Simulation summary

Formula; Case; Method; Remark; Adsorbate binding energy E_b (more negative = stronger binding) [eV]
SiH4 adsorbed on β-Si3N4(0001) carrying 6.0 Cl atoms and 6.0 NH groups per square nanometre; associative (non-dissociative) adsorption at 0.67 nm⁻²; RPA+rSE@PBEsol//r²SCAN+rVV10; not checked against measurements; -0.14